DFT results

Formula  Space group  Method  Spin splitting between the valence band edges [eV]  Opposite-spin CBM relative to the overall CBM [eV]
K₆Hg₃F₁₄  P3  DFT-r2SCAN  0.02  3.13
Mg₃₀MnVO₃₂  P4/mmm  r2SCAN+U  1.02  0.03
C₂₆H₂₄CoN₂O₁₂  P1̄  r2SCAN+rVV10  0.34  0.11
Hg₃PuO₂F₆  Cmmm  r2SCAN+rVV10  0.00  0.03
SrTcF₆  R3̄  DFT-r2SCAN  2.46  1.48
MgInPuCl₆  P3̄1c  r2SCAN+U  0.28  1.67
EuAtBr  Pnma  r2SCAN+rVV10  2.05  0.45
Ba₄RhIr₂O₁₀  Cmc2₁  DFT-r2SCAN  0.06  0.37
Cs4NpF10  I4/m  r2SCAN+U  0.03  0.85
Rb₂Sc₂PaSe₆  C2/m  r2SCAN+rVV10  1.61  0.08
Cs₄(O₂)₆Cl  Im3̄  DFT-r2SCAN  0.42  0.63
Tutton's salt Cs₂Ni(SO₄)₂·6H₂O  -  r2SCAN+U  0.10  0.63
LiSr2CoN2  P42/mnm  DFT-r2SCAN  0.15  0.12
ZnMn3(P2O7)2  P21/c  r2SCAN+U  0.27  0.09
Rb₂UNp₂S₆  C2/m  r2SCAN+rVV10  0.24  0.84
GdAlCO  R3̄m  DFT-r2SCAN  0.45  0.47
PaPuV₂O₈  P1  r2SCAN+U  2.02  0.86
In₂PuO₆  P4₂/mnm  r2SCAN+U  0.39  1.06
CoPuF₆  R3̄  r2SCAN+U  0.98  0.96
Na₂Cu(SO₄)₂·6H₂O  P2₁/c  r2SCAN+U  0.13  2.64
SrFeTeO6  P-31c  r2SCAN+U  0.95  1.33
CaV₂O(PO₄)₂  Pnma  r2SCAN+U  2.35  1.24
CrP₂O₇  P2₁/c  r2SCAN+U  0.68  1.93
Bi₄MnFe₃O₁₂  P1  r2SCAN+U  0.44  0.75
Ca₂Ag₂F₇  C2/m  DFT-r2SCAN  0.22  2.68
CrV₂O₄  I4₁/a  r2SCAN+U  3.26  0.30
NaNpTaO₆  P3̄1c  r2SCAN+U  0.28  0.20
RbNpVO₆  C2  r2SCAN+U  0.29  0.45
TlGd(SeO₄)₂  P3̄m1  DFT-r2SCAN  0.00  0.14
Pb₃V₄O₃F₁₉  Cc  r2SCAN+U  1.77  0.24
Tl₂PuBr₂Cl₄  C2/m  r2SCAN+U  0.17  1.10
NH₄Fe(HCO₂)Cl₂  C2/c  r2SCAN+U+rVV10  0.50  0.70